CsBa2Br5 (P21/c, no. 14) by r2SCAN+rVV10 -> net spin moment 0.00 Bohr magnetons per atom
LiNdSe2 (I41/amd) by HSE06 (remark: 4f levels left out) -> calculated E_gap 2.22 eV
LaAl2 (P4/nmm, no. 129) by r2SCAN -> net spin moment 0.25 Bohr magnetons per atom
BaPt2 (Fd-3m), (111) surface by r2SCAN -> surface energy γ 0.89 J/m2